Computed values

r²SCAN+rVV10 predicts that a loss peak (mostly the antisymmetric C-H stretch of CH3 bonded to O) in the infrared difference spectrum (after less before, reacting groups only, field normal to the surface, 20 cm-1 line width) of the step O-H* + O-Hf(OMe)3* → (O)2Hf(OMe)2* + MeOH (earlier: Hf(OMe)4 monomer binds at O-H and loses OMe as MeOH) on amorphous SiO₂ with 4.1 OH/nm² (1.5 nm² cell) (remark: such values missed their lab check in r2SCAN+rVV10; one small patch, and a learned potential made the glass; the product may have lower forms) has a harm. freq. of 3057 1/cm.